First-principles data

## orthorhombic Ba3PtSb2 [Pnma, orthorhombic]
r2SCAN, harmonic results
one-dimensional root-mean-square displacement of antimony at 298 K from r2SCAN: 0.1135 Å